First-principles data

According to r2SCAN molecular dynamics, the recoil ejection of Cl from the surface of initially bare amorphous HfO$_2$ surface modified by 0.8 added HCl per nm² (kick along the outward normal to the Cl atom, which has 1 Cl-Hf bond to the surface and is outermost, 1.19 nm² cell at 0 K, one trajectory after a recoil of 6.135 eV) (remark: a learned potential made the glass) has a maximum restoring force on the Cl atom of 2.22 eV/Å, a vertical rise Δz of Cl at maximum force of 0.58 angstrom, a polar angle of the outgoing velocity as the Cl comes free of 8 degrees, an in-plane kinetic energy of Cl on leaving the surface of 0.04 eV, a slab kinetic energy at the moment of Cl escape of 0.20 eV and a maximum displacement magnitude among slab atoms when the Cl recoil has just cleared the surface of 0.39 angstrom.

According to DFT (PBEsol), the band of the Si-O stretch of O bonded to Mo and Si (mixed with the Mo-O stretch of O bonded to Mo and Si; one mode per cell) at the reacting site after the step O-Mo(NMe2)3* → O-MoH(NMe2)2* + MeN=CH2 (earlier: Mo(NMe2)4 binds at O-H and loses NMe2 as HNMe2) on α-cristobalite SiO$_2$(101) surface with 4.9 single silanol groups per nm² (1.6 nm² cell) (remark: not checked against measurements; the product may have lower forms) has an IR intensity per cell with the field normal to the surface of 370 km/mol.